ordered Ga₀.₈Al₀.₂P (#119) by DFT-HSE06 (remark: doubtful) -> optical constant n at 193 nm 2.092
HfPd₄Sn₃ (#166) by DFT-PBEsol (remark: doubtful: two programs disagree under PBEsol) -> optical constant n at 193 nm 1.337
YHf₄Ni₅ (#123) by DFT-PBEsol -> optical constant n at 193 nm 1.383
simple hexagonal Si, initial space group Cmcm by DFT (LDA) -> optical constant n at 193 nm 0.401, k (193 nm) 2.755; vs measured: Si (Fd-3m): refractive index 3.4 (rounded)
ordered Sn₀.₅Si₀.₅C₃ (#38) by r2SCAN+rVV10 -> optical constant n at 193 nm 1.079, k (193 nm) 0.928
ZnSiO₃ (#62) by DFT-PBEsol -> optical constant n at 193 nm 2.417, k (193 nm) 0.303, n_avg (long-wavelength limit, mean over directions) 2.018; vs measured: ZnSiO3 (amorphous): refractive index 1.65 (at 589 nm)
PtCu3 (Pmm2) by DFT-r2SCAN (remark: doubtful: two programs disagree under PBEsol) -> optical constant n at 193 nm 1.303
IrRuO₃ (#221) by DFT-r2SCAN -> optical constant n at 193 nm 1.847
Au₅Sn (#155), [0001]–[1-100] shear strain: +4.5% by DFT-r2SCAN (remark: doubtful: two programs disagree under PBEsol) -> optical constant n at 193 nm 1.491
LaPt4Si (Cmmm) by DFT-PBEsol (remark: doubtful) -> optical constant n at 193 nm 1.692
Pt₂Cu₃Au₃ (#6), Pm configuration, 33% heteroatomic pairs by DFT-r2SCAN (remark: doubtful: two programs disagree under PBEsol) -> optical constant n at 193 nm 1.480
PbTiSe3 (Pm-3m) by DFT-r2SCAN (remark: doubtful: two programs disagree under PBEsol) -> optical constant n at 193 nm 0.976, k (193 nm) 1.295
BeMg₂Te₃ (#36) by mBJ (remark: doubtful) -> optical constant n at 193 nm 1.831
HfGeO₄ (#65) by DFT-HSE06 (remark: doubtful: two programs disagree under PBEsol) -> optical constant n at 193 nm 2.360
InB₃NP₃ (#6) by BEEF-vdW -> optical constant n at 193 nm 1.594, k (193 nm) 2.179
In₂AlF₆ (#12) by mBEEF -> optical constant n at 193 nm 1.809, k (193 nm) 0.999
In₃B₃PSb₅ (#25) by DFT-PBEsol (remark: doubtful) -> optical constant n at 193 nm 0.608
Pt₅GaAs (#123) by DFT-r2SCAN (remark: doubtful: two programs disagree under PBEsol) -> optical constant n at 193 nm 2.023
ordered In₀.₃₇₅Ga₀.₆₂₅Sb₀.₆₂₅As₀.₃₇₅ (#25) by DFT-r2SCAN (remark: doubtful) -> optical constant n at 193 nm 0.915
Pb₂SnHf₃O₉ (#65) by DFT-PBEsol (remark: doubtful: two programs disagree under PBEsol) -> optical constant n at 193 nm 2.134
Sr₂HgGe (#225) by DFT-PBEsol (remark: doubtful: two programs disagree under PBEsol) -> optical constant n at 193 nm 0.756
NbW₄Mo₅ (#123) by DFT-PBEsol -> optical constant n at 193 nm 0.942
GeCO₄ (#82) by DFT-HSE06 (remark: doubtful: two programs disagree under PBEsol) -> optical constant n at 193 nm 1.815, k (193 nm) 0.000
ordered ZrAuAl₀.₂₅Ga₀.₇₅ (#215), uniaxial [001] strain of +3% by DFT-r2SCAN (remark: doubtful: two programs disagree under PBEsol) -> optical constant n at 193 nm 1.593
Lu₂Pt₃Pd₃ (#47) by DFT-r2SCAN (remark: doubtful: two programs disagree under PBEsol) -> optical constant n at 193 nm 1.253
W₅V₃ (#65) by DFT-PBEsol -> optical constant n at 193 nm 0.993
Na2CdBr4 (Cmmm) by DFT-PBEsol -> optical constant n at 193 nm 2.286, k (193 nm) 1.271, n_avg (long-wavelength limit, mean over directions) 1.797
Pb₂GeO₄ (#139) by DFT-PBEsol -> optical constant n at 193 nm 2.270, k (193 nm) 2.066, n_avg (long-wavelength limit, mean over directions) 2.671, refractive index difference n_e − n_o -0.063
HgPbSe (#129) by DFT-PBEsol -> optical constant n at 193 nm 0.763
ZrAg₅ (#123) by DFT-r2SCAN (remark: doubtful: two programs disagree under PBEsol) -> optical constant n at 193 nm 0.953
TaW₄Mo₅ (#123) by DFT-r2SCAN -> optical constant n at 193 nm 1.095
Mg₂Y₃ (#123), at 1.5 GPa by revTPSS (remark: doubtful) -> optical constant n at 193 nm 0.918